La2Al3Ge4 (space group Cmce); r2SCAN; EFG V_zz (La): -1.83 ×10²¹ V/m²; lanthanum electric field gradient (EFG) asymmetry parameter: 0.22; absolute value of the nuclear quadrupole coupling constant of lanthanum: 9.10 MHz; highest-frequency La NQR line: 1.94 MHz
ScRhIn (space group Cmcm); r2SCAN; EFG V_zz (In): -5.74 ×10²¹ V/m²; indium electric field gradient (EFG) asymmetry parameter: 0.82; absolute value of the nuclear quadrupole coupling constant of indium: 107 MHz; highest-frequency In NQR line: 16.8 MHz
Ca5Ga2Sn (space group I4/mcm); r2SCAN; EFG V_zz (Ga): -5.14 ×10²¹ V/m²; gallium electric field gradient (EFG) asymmetry parameter: 0.84; absolute value of the nuclear quadrupole coupling constant of gallium: 21.2 MHz; highest-frequency Ga NQR line: 11.8 MHz; EFG V_zz (Sn): -1.52 ×10²¹ V/m²; tin electric field gradient (EFG) asymmetry parameter: 0.00
MgSc2O4 (space group Fd-3m); r2SCAN; EFG V_zz (Mg): 0.00 ×10²¹ V/m²; EFG V_zz (Sc): -1.07 ×10²¹ V/m²; scandium electric field gradient (EFG) asymmetry parameter: 0.00; absolute value of the nuclear quadrupole coupling constant of scandium: 5.68 MHz; highest-frequency Sc NQR line: 1.22 MHz; EFG V_zz (O): 1.39 ×10²¹ V/m²
KCu7S4 (space group P1); r2SCAN; EFG V_zz (K): 0.96 ×10²¹ V/m²; potassium electric field gradient (EFG) asymmetry parameter: 0.46; absolute value of the nuclear quadrupole coupling constant of potassium: 1.40 MHz; highest-frequency K NQR line: 0.724 MHz
MnRu3 (space group Pmmn); r2SCAN; EFG V_zz (Mn): -0.54 ×10²¹ V/m²; manganese electric field gradient (EFG) asymmetry parameter: 0.68; absolute value of the nuclear quadrupole coupling constant of manganese: 4.31 MHz; highest-frequency Mn NQR line: 1.20 MHz
ScFeRuP2 (space group I-4m2); r2SCAN; EFG V_zz (Ru): 1.68 ×10²¹ V/m²; ruthenium electric field gradient (EFG) asymmetry parameter: 0.00; absolute value of the nuclear quadrupole coupling constant of ruthenium: 18.7 MHz; highest-frequency Ru NQR line: 5.62 MHz; EFG V_zz (P): 3.47 ×10²¹ V/m²; phosphorus electric field gradient (EFG) asymmetry parameter: 0.21
K3Cr(O2)4 (space group I-42m); r2SCAN; EFG V_zz (Cr): -1.41 ×10²¹ V/m²; chromium electric field gradient (EFG) asymmetry parameter: 0.00; absolute value of the nuclear quadrupole coupling constant of chromium: 5.11 MHz; highest-frequency Cr NQR line: 2.55 MHz
K2TiI4Cl2 (space group C2/m); r2SCAN+rVV10; EFG V_zz (K): -0.57 ×10²¹ V/m²; potassium electric field gradient (EFG) asymmetry parameter: 0.46; absolute value of the nuclear quadrupole coupling constant of potassium: 0.837 MHz; highest-frequency K NQR line: 0.433 MHz; EFG V_zz (Ti): -5.20 ×10²¹ V/m²; titanium electric field gradient (EFG) asymmetry parameter: 0.02
ScMgRh5P2 (space group P4/mmm); r2SCAN; EFG V_zz (Sc): -4.19 ×10²¹ V/m²; scandium electric field gradient (EFG) asymmetry parameter: 0.00; absolute value of the nuclear quadrupole coupling constant of scandium: 22.3 MHz; highest-frequency Sc NQR line: 4.77 MHz; EFG V_zz (Mg): 0.19 ×10²¹ V/m²; magnesium electric field gradient (EFG) asymmetry parameter: 0.00
Ca8AuSn2 (space group C2/m); r2SCAN; EFG V_zz (Sn): 6.32 ×10²¹ V/m²; tin electric field gradient (EFG) asymmetry parameter: 0.80
RbHS3 (space group P21); r2SCAN+rVV10; EFG V_zz (Rb): 3.96 ×10²¹ V/m²; rubidium electric field gradient (EFG) asymmetry parameter: 0.54; absolute value of the nuclear quadrupole coupling constant of rubidium: 12.8 MHz; highest-frequency Rb NQR line: 6.69 MHz; EFG V_zz (H): 1.07 ×10²¹ V/m²; hydrogen electric field gradient (EFG) asymmetry parameter: 0.19
Cs3Pb2(CO3)3I (space group C2/m); r2SCAN; EFG V_zz (I): 10.2 ×10²¹ V/m²; iodine electric field gradient (EFG) asymmetry parameter: 0.04; absolute value of the nuclear quadrupole coupling constant of iodine: 169 MHz; highest-frequency I NQR line: 50.7 MHz
Y4AsTe2Se (space group P2/m); r2SCAN+rVV10; EFG V_zz (As): -0.43 ×10²¹ V/m²; arsenic electric field gradient (EFG) asymmetry parameter: 0.91; absolute value of the nuclear quadrupole coupling constant of arsenic: 3.20 MHz; highest-frequency As NQR line: 1.81 MHz; EFG V_zz (Se): 0.87 ×10²¹ V/m²; selenium electric field gradient (EFG) asymmetry parameter: 0.27
Zr2AgZn (space group P4/mmm); r2SCAN; EFG V_zz (Zn): -2.18 ×10²¹ V/m²; zinc electric field gradient (EFG) asymmetry parameter: 0.00; absolute value of the nuclear quadrupole coupling constant of zinc: 6.44 MHz; highest-frequency Zn NQR line: 1.93 MHz
KSr2NpCl8 (space group P2/m); r2SCAN+U; EFG V_zz (K): -1.53 ×10²¹ V/m²; potassium electric field gradient (EFG) asymmetry parameter: 0.81; absolute value of the nuclear quadrupole coupling constant of potassium: 2.23 MHz; highest-frequency K NQR line: 1.23 MHz; EFG V_zz (Sr): 2.81 ×10²¹ V/m²; strontium electric field gradient (EFG) asymmetry parameter: 0.90